Calculated properties

## La2InSb (Cmcm)
r²SCAN+rVV10 results
Fermi-level DOS including spin-orbit effects: 0.45 per eV per atom

## tetragonal AuLa2Pt3Sb4 (P-4m2)
DFT (r2SCAN) results
Fermi-level DOS including spin-orbit effects: 0.28 per eV per atom

## Sc2Mg2PtAuZn2 (P-4m2)
DFT (r2SCAN) results
Fermi-level DOS including spin-orbit effects: 0.49 per eV per atom

## monoclinic AmCa2LaMn4O12 (Pm)
r²SCAN+U results
Fermi-level DOS including spin-orbit effects: 0.27 per eV per atom

## tetragonal AuCuPdTi (I-4m2)
DFT (r2SCAN) results
Fermi-level DOS including spin-orbit effects: 0.51 per eV per atom

## tetragonal Pt2ReRh2 (I4/mmm)
DFT (r2SCAN) results
Fermi-level DOS including spin-orbit effects: 0.94 per eV per atom

## tetragonal MgPt14V (P4/mmm)
DFT (r2SCAN) results
Fermi-level DOS including spin-orbit effects: 1.10 per eV per atom
cohesion energy calculated with SO coupling: 5.19 eV atom⁻¹

## hexagonal Sn4Ti5 (P6_3/mcm)
DFT (r2SCAN) results
Fermi-level DOS including spin-orbit effects: 0.47 per eV per atom